Calculated properties

Within DFT-r2SCAN, BiRe2O6 (C2/c) is found to have a magnetic moment of 0.00 μ_B/atom.
BaPtTe2 (Cmcm, #63) was studied in r²SCAN+rVV10, where its cell volume per atom equals 33.3 Å³ per atom.
Mn2Si4O11 (P-1, #2) was studied in r²SCAN+U+rVV10, where its ρ_calc equals 2.86 g/cm3 and its energy above the convex hull of competing phases equals 122 meV per atom.
Within DFT-r2SCAN, the (111) facet of NiB (Cmcm, #63) (slab: large) is found to have a r²SCAN ΔE_ads(H) of -0.40 eV, a r²SCAN ΔE_ads(Cl) of -0.87 eV and an E_ads(H) − E_ads(Cl) (r2SCAN) of 0.48 eV.
DyH2Cl (P-3m1, #164) was studied in r²SCAN+rVV10, where its enthalpy of formation equals -1.45 eV/atom.
The (100) facet of PdAlGeIrTe2 (P2_1/c, #14) (slab: large) was studied in the study of adsorption in HSE06 (starting from r²SCAN+rVV10's structures), where its HSE06 adsorption energy of CO equals -0.40 eV.
Within DFT-r2SCAN, Hf3Co4Sb3 (P3m1, #156) is found to have a cell volume per atom of 17.1 Å³ per atom.
Ge4Re3Te3 (Im-3m, #229) was studied in DFT-HSE06, where its calculated VBM–CBM gap equals 1.09 eV.
Within DFT-r2SCAN, La16ThScZn18Si18 (P-6, #174) (remark: the magnetic order is undecided) is found to have a largest local moment of 0.09 Bohr magnetons, a net magnetization of 0.02 T and an absolute DOS spin polarization at EF of 8 %.
Within r²SCAN+U+rVV10, CoHPO3·H2O (Pca2_1, #29) is found to have a largest local moment of 2.63 Bohr magnetons, a net magnetization of 0.00 T and an energy by which FM order is favored over the best competing order of -1 meV per magnetic atom.
Within r²SCAN+rVV10, Ba4Bi2S7 (R-3m, #166) is found to have a cell volume per atom of 29.8 Å³ per atom.
Within DFT-r2SCAN, the (10-11) surface of Zr4Mn3Fe3Co2 (R-3m) is found to have a surface formation energy of 2.17 J m-2.